1. monoclinic GeTa₂O₆ (C2/c, no. 15): HSE06 volume 12.6 Å³ per atom